Computed values

neodymium-doped Hf0.5Zr0.5O2, antipolar orthorhombic phase (Pbca), 12.5% of cation sites doped, 3.12% of oxygen sites vacant as compensation, stress-free, one quasi-random Hf14Zr14Nd4O62 cell by r2SCAN+rVV10 -> mean Bader charge on Nd atoms 2.21 e, mean Bader charge on Hf atoms 2.72 e, mean Bader charge on Zr atoms 2.68 e, mean Bader charge on O atoms -1.36 e